Simulation summary

According to transition-state theory on HSE06-D3(BJ)//r2SCAN+rVV10, the reaction O-[C3H9Si]* + AlCl3 → O-AlCl2* + [C3H9Si]Cl at a full inhibitor layer of (dimethylamino)trimethylsilane (bound by SiMe3(NMe2) + H* → SiC3H9* + C2H7N; 2.8 per nm²) on amorphous SiO2 with 4.1 OH per nm² (1.45 nm² cell, gas at 10 Pa) (remark: not checked against measurements; one patch of a glass that a learned potential made; the slab has a lower form; with estimated vibrations) has a log10 of the net rate per site in s⁻¹ at 150 °C, for this reaction in the absence of competing ones of -5.2, a log10 of the net rate per site in s⁻¹ at 250 °C, for this reaction in the absence of competing ones of -4.3 and a log10 of the net rate per site in s⁻¹ at 350 °C, for this reaction in the absence of competing ones of -3.7.
According to transition-state theory on ωB97M-V//r2SCAN+rVV10, the reaction O-H* + HfCp(NMe2)3 → O-Hf(C5H5)(NMe2)2* + HNMe2 (HfCp(NMe2)3 = (cyclopentadienyl)tris(dimethylamido)hafnium) at a full inhibitor layer of aniline (bound by aniline + OH* → C6H6N* + H2O; 4.2 per nm²) on non-crystalline HfO$_{2}$ with 6.7 surface OH groups per square nanometer (1.19 nm² supercell, gas pressure 10 Pa) (remark: not checked against measurements; a spectator ligand has slipped on or left its metal; a surface atom is drawn up, over an unknown barrier; an unconfirmed saddle; one patch of a glass that a learned potential made; with estimated vibrations) has a log10 of the net rate per site in s⁻¹ at 150 °C, for this reaction in the absence of competing ones of -25.6, a log10 of the net rate per site in s⁻¹ at 250 °C, for this reaction in the absence of competing ones of -22.1 and a log10 of the net rate per site in s⁻¹ at 350 °C, for this reaction in the absence of competing ones of -19.7.